At the r2SCAN+rVV10 level, Cs6HI3Cl2 in C2/m shows a Cl 3p orbital occupancy per atom of 5.8 and a band center ε_3p − E$_{VBM}$ of occupied Cl states of -2.43 eV. At the DFT-r2SCAN level, Ti$_2$NiZn$_2$ in #129 shows a Ti 3d orbital occupancy per atom of 3.1, an occupied Ti 3d band centre relative to E$_F$ of -1.54 eV, a Ni 3d orbital occupancy per atom of 8.9, an occupied Ni 3d band centre relative to E$_F$ of -2.17 eV, a Zn 3d orbital occupancy per atom of 9.9 and an occupied Zn 3d band centre relative to E$_F$ of -7.48 eV. According to DFT-r2SCAN, HfMo2Al2 in P4/mbm has a Hf 5d orbital occupancy per atom of 2.9, an occupied Hf 5d band centre relative to E$_F$ of -2.34 eV, a Mo 4d orbital occupancy per atom of 5.5, an occupied Mo 4d band centre relative to E$_F$ of -2.19 eV, an Al 3p orbital occupancy per atom of 2.1 and an occupied Al 3p band centre relative to E$_F$ of -3.23 eV. According to r2SCAN+rVV10, Li$_2$BaI$_4$ in #122 has a Ba 5p orbital occupancy per atom of 6.0, a band center ε_5p − E$_{VBM}$ of occupied Ba states of -12.28 eV, an I 5p orbital occupancy per atom of 5.7 and a band center ε_5p − E$_{VBM}$ of occupied I states of -1.26 eV. According to DFT-r2SCAN, Ca$_5$Au$_2$In in #140 has an Au 5d orbital occupancy per atom of 9.8, an occupied Au 5d band centre relative to E$_F$ of -4.94 eV, an In 5s orbital occupancy per atom of 1.7, an occupied In 5s band centre relative to E$_F$ of -5.32 eV, an In 5p orbital occupancy per atom of 3.7 and an occupied In 5p band centre relative to E$_F$ of -1.21 eV. According to DFT-r2SCAN, Fe$_3$CoP$_2$ in #26 has a Fe 3d orbital occupancy per atom of 6.9, an occupied Fe 3d band centre relative to E$_F$ of -2.45 eV, a Co 3d orbital occupancy per atom of 7.8, an occupied Co 3d band centre relative to E$_F$ of -2.16 eV, a P 3p orbital occupancy per atom of 3.7 and an occupied P 3p band centre relative to E$_F$ of -5.62 eV. At the DFT-r2SCAN level, KSb$_3$O$_4$Cl$_2$ in #38 shows a K 3p orbital occupancy per atom of 6.0, a band center ε_3p − E$_{VBM}$ of occupied K states of -11.81 eV, a Sb 5s orbital occupancy per atom of 1.6, a band center ε_5s − E$_{VBM}$ of occupied Sb states of -6.50 eV, a Sb 5p orbital occupancy per atom of 1.5 and a band center ε_5p − E$_{VBM}$ of occupied Sb states of -3.84 eV. According to DFT-r2SCAN, Dy$_4$Co$_3$Ga$_{16}$ in #123 has a Dy 5d orbital occupancy per atom of 2.5, an occupied Dy 5d band centre relative to E$_F$ of -2.95 eV, a Co 3d orbital occupancy per atom of 8.0, an occupied Co 3d band centre relative to E$_F$ of -1.71 eV, a Ga 4s orbital occupancy per atom of 1.0 and an occupied Ga 4s band centre relative to E$_F$ of -6.57 eV. According to r2SCAN+rVV10, C$_5$H$_7$CdCl$_2$NO$_2$ in #19 has a C 2p orbital occupancy per atom of 2.9, a band center ε_2p − E$_{VBM}$ of occupied C states of -4.84 eV, an O 2p orbital occupancy per atom of 4.8, a band center ε_2p − E$_{VBM}$ of occupied O states of -3.42 eV, a Cl 3p orbital occupancy per atom of 5.7 and a band center ε_3p − E$_{VBM}$ of occupied Cl states of -1.18 eV. At the DFT-r2SCAN level, Ca$_2$Pd$_4$AlSn$_3$ in #115 shows a Sn 5p orbital occupancy per atom of 3.0 and an occupied Sn 5p band centre relative to E$_F$ of -2.89 eV. At the DFT-r2SCAN level, Y$_3$BiO$_6$ in #148 shows an O 2p orbital occupancy per atom of 5.0 and a band center ε_2p − E$_{VBM}$ of occupied O states of -2.94 eV. At the r2SCAN+rVV10 level, CsAgHfBr$_6$ in #163 shows a Cs 5p orbital occupancy per atom of 6.0, a band center ε_5p − E$_{VBM}$ of occupied Cs states of -7.42 eV, an Ag 4d orbital occupancy per atom of 9.9, a band center ε_4d − E$_{VBM}$ of occupied Ag states of -1.79 eV, a Hf 5d orbital occupancy per atom of 2.5 and a Br 4p orbital occupancy per atom of 5.4. According to DFT-r2SCAN, MgZr$_2$Cu$_2$ in #127 has a Zr 4d orbital occupancy per atom of 3.4, an occupied Zr 4d band centre relative to E$_F$ of -1.80 eV, a Cu 3d orbital occupancy per atom of 9.6 and an occupied Cu 3d band centre relative to E$_F$ of -3.63 eV. At the DFT-r2SCAN level, LaCu$_3$Al$_2$ in #63 shows a La 5d orbital occupancy per atom of 2.2, an occupied La 5d band centre relative to E$_F$ of -2.22 eV, a La 4f orbital occupancy per atom of 0.2, an occupied La 4f band centre relative to E$_F$ of -1.82 eV, a Cu 3d orbital occupancy per atom of 9.7 and an occupied Cu 3d band centre relative to E$_F$ of -3.38 eV. According to DFT-r2SCAN, HfFe4In in F-43m has a Hf 5d orbital occupancy per atom of 3.3, an occupied Hf 5d band centre relative to E$_F$ of -2.38 eV, a Fe 3d orbital occupancy per atom of 6.8, an occupied Fe 3d band centre relative to E$_F$ of -2.39 eV, an In 5s orbital occupancy per atom of 1.2 and an occupied In 5s band centre relative to E$_F$ of -6.76 eV. At the DFT-r2SCAN level, CoNi$_2$ in #71 shows a Co 3d orbital occupancy per atom of 7.7, an occupied Co 3d band centre relative to E$_F$ of -3.03 eV, a Ni 3d orbital occupancy per atom of 8.8 and an occupied Ni 3d band centre relative to E$_F$ of -2.36 eV.